Calculated properties

When KNaSr2Cl6 [R3] (-1.6% biaxial strain in the (10-10) plane) is calculated with GGA-PBEsol, the mean electron effective mass is 0.43 m_e. We ran HSE on scheelite-type BaMoO<sub>4</sub> (remark: doubtful) and found that its mean electron effective mass is 2.16 m_e. When CHN<sub>5</sub>O<sub>3</sub> [#9] is calculated with r2SCAN+rVV10 (remark: doubtful), the mean electron effective mass is 7.66 m_e. When F3 In1 [#167] is calculated with WC, the mean electron effective mass is 0.50 m_e. When ZnSnSSe [P63mc] (-0.5% biaxial strain in the (0001) plane) is calculated with r2SCAN+rVV10, the mean electron effective mass is 0.43 m_e. When C<sub>2</sub>H<sub>6</sub>Br<sub>5</sub>SeTa [#36] ((100)-plane biaxial strain: -0.8%) is calculated with rVV10 (remark: doubtful), the mean electron effective mass is 3.77 m_e. When C<sub>6</sub>H<sub>18</sub>Cr<sub>2</sub>N<sub>12</sub> [#148] (uniaxial strain ε = -0.8% along [1-100]) is calculated with r2SCAN+rVV10 (remark: doubtful), the mean electron effective mass is 3.90 m_e. When Ag3 Cd2 Cu1 Ge2 S2 Te6 [#1] (at 4 GPa) is calculated with GGA-PBEsol (remark: doubtful: this method may have relaxed the cell to another structure than the given one), the mean electron effective mass is 0.35 m_e. We ran GGA-PBEsol on Ca2 Cs1 Rb1 Sb2 [#99] (lattice fixed to that of CsRbCa<sub>2</sub>Bi<sub>2</sub>) and found that its mean electron effective mass is 0.22 m_e. When Ca3 Pb1 Se4 [#139] is calculated with r²SCAN, the mean electron effective mass is 0.18 m_e. When Al1 As2 In5 P4 [#1] ((010)-plane biaxial strain: +1%) is calculated with HSE, the mean electron effective mass is 0.09 m_e. We ran GGA-PBEsol on F4 K2 O2 Ru1 [#12] (remark: doubtful) and found that its mean electron effective mass is 5.66 m_e. We ran LDA on Cs4HgP2 [R-3m] and found that its mean electron effective mass is 0.29 m_e. We ran GLLB-SC on C<sub>8</sub>H<sub>12</sub> [#15] (at 6 GPa) and found that its mean electron effective mass is 1.03 m_e. We ran HSE on K3Rb3H4F2 [C2] and found that its mean electron effective mass is 0.62 m_e. When Sr2MnF6 [Cmce] is calculated with GGA-PBEsol (remark: doubtful), the mean electron effective mass is 1.20 m_e.